Simulation summary

Q: What does HSE06 on r2SCAN geometries give for an In atom (bonded to 5 O; 3.16 Å from the defect) at interstitial H (charge +1; as a hydroxyl; nearest metals Ga at 2.4 Å, In at 2.6 Å, Zn at 2.9 Å, In at 3.1 Å and In at 3.2 Å) in a-InGaZnO (In:Ga:Zn = 5:1:6) (remark: such values missed their lab check, which had only other elements; a learned potential made the glass)?
A: The ¹¹⁵In nuclear quadrupole coupling constant (C_Q) is 316 MHz.

Task: estimate the LAK on r2SCAN geometries result for an In atom (with a share of the trapped electrons; neighbours O at 2.18, 2.20, 2.23 and 2.27 Å; nearest metal Ga at 2.64 Å; 2.55 Å from the defect) at interstitial H (charge -1; as a hydroxyl; nearest metals In at 2.6 Å, In at 2.8 Å, In at 2.8 Å, In at 2.8 Å and Ga at 2.8 Å) in amorphous InGaO_x (In/Ga = 2/1) (remark: such values missed their lab check, which had only other elements; a learned potential made the glass; metals trap two of the electrons, and in HSE06 such forms are almost never as stable as charge +1; includes a lasting rearrangement of the glass).
Answer: ¹¹⁵In nuclear quadrupole coupling constant (C_Q) -217 MHz and EFG asymmetry parameter η 0.53

Task: estimate the r²SCAN result for an In atom (bonded to 5 O at 2.07 to 2.29 Å) in a-InGaZnO (In:Ga:Zn = 3:2:1) (non-defective cell, melt-quench realization 4) (remark: such values missed their lab check, which had only other elements; a learned potential made the glass).
Answer: ¹¹⁵In nuclear quadrupole coupling constant (C_Q) 149 MHz and EFG asymmetry parameter η 0.75

Task: estimate the r²SCAN result for an In atom (neighbours O at 2.14, 2.17, 2.23, 2.26 and 2.35 Å; H at 1.85 Å; nearest metal Zn at 3.11 Å; 1.85 Å from the defect) at interstitial H (charge -1; as H on metal; nearest metals In at 1.8 Å, In at 2.0 Å, Ga at 3.2 Å, Zn at 3.3 Å and Ga at 3.5 Å) in amorphous In-Ga-Zn oxide (In:Ga:Zn = 3:1:1) (remark: such values missed their lab check, which had only other elements; a learned potential made the glass; usually not the lowest form at this charge).
Answer: ¹¹⁵In nuclear quadrupole coupling constant (C_Q) 129 MHz and EFG asymmetry parameter η 0.82

Task: estimate the HSE06 on r2SCAN geometries result for an In atom (with a share of the trapped electrons; neighbours O at 2.10, 2.13 and 2.21 Å; nearest metal Zn at 3.01 Å; 2.43 Å from the defect) at interstitial H (charge -1; as a hydroxyl; nearest metals In at 2.4 Å, In at 2.7 Å, In at 2.8 Å, In at 2.8 Å and Zn at 3.2 Å) in amorphous InZnO_x (In/Zn = 5/1) (remark: such values missed their lab check, which had only other elements; a learned potential made the glass; it may ionize in a larger cell; metals trap two of the electrons, and in HSE06 such forms are almost never as stable as charge +1; includes a lasting rearrangement of the glass).
Answer: ¹¹⁵In nuclear quadrupole coupling constant (C_Q) -327 MHz and EFG asymmetry parameter η 0.77

Task: estimate the HSE06 on r2SCAN geometries result for an In atom (bonded to 5 O; to 6 O without the defect; 3.01 Å from the defect) at interstitial H (charge -1; as a hydroxyl; nearest metals Ga at 2.3 Å, Ga at 2.4 Å, In at 2.7 Å, In at 2.8 Å and In at 3.0 Å) in amorphous In-Ga-Zn oxide (In:Ga:Zn = 2:3:1) (remark: such values missed their lab check, which had only other elements; a learned potential made the glass; metals trap two of the electrons, and in HSE06 such forms are almost never as stable as charge +1; includes a lasting rearrangement of the glass).
Answer: ¹¹⁵In nuclear quadrupole coupling constant (C_Q) 349 MHz

Task: estimate the HSE06 on r2SCAN geometries result for an In atom (bonded to 5 O at 2.06 to 2.18 Å) in a-InGaZnO (In:Ga:Zn = 1:3:6) (non-defective cell, melt-quench realization 8) (remark: such values missed their lab check, which had only other elements; a learned potential made the glass).
Answer: ¹¹⁵In nuclear quadrupole coupling constant (C_Q) 318 MHz

Q: What does r²SCAN give for an In atom (bonded to 5 O at 2.06 to 2.52 Å) in amorphous In-Ga-Zn oxide (In:Ga:Zn = 4:1:1) (defect-free, quenched sample 6) (remark: such values missed their lab check, which had only other elements; a learned potential made the glass)?
A: The ¹¹⁵In nuclear quadrupole coupling constant (C_Q) is -204 MHz and the EFG asymmetry parameter η is 0.72.

Task: estimate the LAK on r2SCAN geometries result for an In atom (with a share of the trapped electrons; neighbours O at 2.09, 2.13 and 2.19 Å; nearest metal Zn at 2.59 Å; 1.83 Å from the defect) at an O vacancy (charge 0; the missing O was bonded to 2 In, 1 Ga and 1 Zn; nearest metals In at 1.8 Å, Zn at 1.9 Å, In at 2.3 Å, Zn at 3.2 Å and Ga at 3.2 Å) in amorphous In-Ga-Zn oxide (In:Ga:Zn = 1:3:2) (remark: such values missed their lab check, which had only other elements; a learned potential made the glass; includes a lasting rearrangement of the glass; the sign means little, as η is near 1).
Answer: ¹¹⁵In nuclear quadrupole coupling constant (C_Q) 326 MHz and EFG asymmetry parameter η 0.96

Q: What does LAK on r2SCAN geometries give for an In atom (bonded to 5 O; to 4 O without the defect; 3.84 Å from the defect) at an O vacancy (charge +2; the missing O was bonded to 1 In and 3 Zn; nearest metals Zn at 1.6 Å, Zn at 2.2 Å, Zn at 2.2 Å, In at 3.2 Å and In at 3.3 Å) in amorphous InZnO_x (In/Zn = 1/2) (remark: such values missed their lab check, which had only other elements; a learned potential made the glass; includes a lasting rearrangement of the glass)?
A: The ¹¹⁵In nuclear quadrupole coupling constant (C_Q) is -205 MHz.

Q: What does HSE06 on r2SCAN geometries give for an In atom (bonded to 5 O; 2.88 Å from the defect) at interstitial H (charge -1; as H on metal; nearest metals Ga at 1.5 Å, Ga at 2.6 Å, Ga at 2.9 Å, In at 2.9 Å and Ga at 3.0 Å) in amorphous In-Ga oxide (In:Ga = 1:1) (remark: such values missed their lab check, which had only other elements; a learned potential made the glass; usually not the lowest form at this charge; includes a lasting rearrangement of the glass)?
A: The ¹¹⁵In nuclear quadrupole coupling constant (C_Q) is 261 MHz.

Q: What does HSE06 on r2SCAN geometries give for an In atom (bonded to 6 O; 3.14 Å from the defect) at interstitial H (charge -1; as a hydroxyl; nearest metals In at 2.5 Å, Ga at 2.7 Å, In at 2.8 Å, In at 2.8 Å and In at 3.1 Å) in amorphous In-Ga oxide (In:Ga = 3:1) (remark: such values missed their lab check, which had only other elements; a learned potential made the glass; metals trap two of the electrons, and in HSE06 such forms are almost never as stable as charge +1; the sign means little, as η is near 1)?
A: The ¹¹⁵In nuclear quadrupole coupling constant (C_Q) is -214 MHz.

Task: estimate the r²SCAN result for an In atom (neighbours O at 2.08, 2.11, 2.17, 2.25 and 2.35 Å; H at 1.81 Å; nearest metal Zn at 3.03 Å; 1.81 Å from the defect) at interstitial H (charge -1; as H on metal; nearest metals In at 1.8 Å, In at 1.8 Å, In at 3.2 Å, In at 3.5 Å and In at 3.6 Å) in amorphous InZnO_x (In/Zn = 2/1) (remark: such values missed their lab check, which had only other elements; a learned potential made the glass; usually not the lowest form at this charge; includes a lasting rearrangement of the glass; the sign means little, as η is near 1).
Answer: ¹¹⁵In nuclear quadrupole coupling constant (C_Q) 161 MHz and EFG asymmetry parameter η 0.91

Task: estimate the r²SCAN result for an In atom (neighbours O at 2.09, 2.13, 2.15, 2.28, 2.31 and 2.35 Å; nearest metal In at 3.16 Å; 2.55 Å from the defect) at interstitial H (charge +1; as a hydroxyl; nearest metals In at 2.6 Å, In at 2.6 Å, In at 2.6 Å, In at 2.7 Å and In at 2.8 Å) in glassy In2O3 (remark: such values missed their lab check, which had only other elements; a learned potential made the glass).
Answer: ¹¹⁵In nuclear quadrupole coupling constant (C_Q) -183 MHz and EFG asymmetry parameter η 0.82

Q: What does LAK on r2SCAN geometries give for an In atom (with a share of the trapped electrons; neighbours O at 2.10, 2.20, 2.24 and 2.26 Å; nearest metal In at 2.75 Å; 2.78 Å from the defect) at an O vacancy holding one H (charge -1; as H on metal; the missing O was bonded to 4 In; nearest metals In at 2.0 Å, In at 2.4 Å, Zn at 2.6 Å, In at 2.8 Å and In at 2.8 Å) in a-InGaZnO (In:Ga:Zn = 10:1:1) (remark: such values missed their lab check, which had only other elements; a learned potential made the glass; it may ionize in a larger cell; metals trap two of the electrons, and in HSE06 such forms are almost never as stable as charge +1; includes a lasting rearrangement of the glass)?
A: The ¹¹⁵In nuclear quadrupole coupling constant (C_Q) is -280 MHz and the EFG asymmetry parameter η is 0.18.

Task: estimate the r²SCAN result for an In atom (bonded to 6 O; 2.65 Å from the defect) at interstitial H (charge +1; as a hydroxyl; nearest metals In at 2.5 Å, In at 2.7 Å, In at 2.8 Å, Zn at 2.9 Å and Zn at 3.1 Å) in amorphous In-Ga-Zn oxide (In:Ga:Zn = 2:1:3) (remark: such values missed their lab check, which had only other elements; a learned potential made the glass).
Answer: ¹¹⁵In nuclear quadrupole coupling constant (C_Q) 341 MHz and EFG asymmetry parameter η 0.24

Q: What does LAK on r2SCAN geometries give for an In atom (bonded to 5 O; 3.95 Å from the defect) at an O vacancy (charge +2; the missing O was bonded to 2 In and 2 Ga; nearest metals In at 2.0 Å, Ga at 2.3 Å, Ga at 2.4 Å, In at 2.5 Å and In at 3.5 Å) in amorphous InGaO_x (In/Ga = 1/2) (remark: such values missed their lab check, which had only other elements; a learned potential made the glass)?
A: The ¹¹⁵In nuclear quadrupole coupling constant (C_Q) is 253 MHz.

Q: What does HSE06 on r2SCAN geometries give for an In atom (with a share of the trapped electrons; neighbours O at 2.11, 2.20, 2.21 and 2.27 Å; nearest metal In at 3.02 Å; 3.26 Å from the defect) at interstitial H (charge -1; as a hydroxyl; nearest metals Zn at 2.4 Å, Zn at 2.5 Å, Ga at 2.9 Å, Ga at 3.2 Å and In at 3.3 Å) in amorphous In-Ga-Zn oxide (In:Ga:Zn = 3:1:2) (remark: such values missed their lab check, which had only other elements; a learned potential made the glass; it may ionize in a larger cell; metals trap two of the electrons, and in HSE06 such forms are almost never as stable as charge +1; includes a lasting rearrangement of the glass)?
A: The ¹¹⁵In nuclear quadrupole coupling constant (C_Q) is 311 MHz and the EFG asymmetry parameter η is 0.36.

Q: What does r²SCAN give for an In atom (bonded to 5 O; to 6 O without the defect; 2.35 Å from the defect) at an O vacancy with one H 3.6 Å away (charge -1; as H on metal; the missing O was bonded to 1 In and 3 Zn; the metals nearest to the vacant site are In at 2.0 Å, Zn at 2.1 Å, In at 2.4 Å, In at 2.6 Å and Zn at 3.1 Å) in amorphous InZnO_x (In/Zn = 1/1) (remark: such values missed their lab check, which had only other elements; a learned potential made the glass; it may ionize in a larger cell; metals trap two of the electrons, and in HSE06 such forms are almost never as stable as charge +1)?
A: The ¹¹⁵In nuclear quadrupole coupling constant (C_Q) is 220 MHz and the EFG asymmetry parameter η is 0.46.

Q: What does HSE06 on r2SCAN geometries give for an In atom (bonded to 6 O; 2.70 Å from the defect) at interstitial H (charge -1; as a hydroxyl; nearest metals Zn at 2.2 Å, Ga at 2.2 Å, In at 2.7 Å, Zn at 2.8 Å and Ga at 3.1 Å) in a-InGaZnO (In:Ga:Zn = 1:2:1) (remark: such values missed their lab check, which had only other elements; a learned potential made the glass; metals trap two of the electrons, and in HSE06 such forms are almost never as stable as charge +1)?
A: The ¹¹⁵In nuclear quadrupole coupling constant (C_Q) is -172 MHz.